Simulation summary

Q: What does PBE+U give for hexagonal CsVSiO4 (space group P63)?
A: The maximum site-projected spin moment is 1.860 μ_B.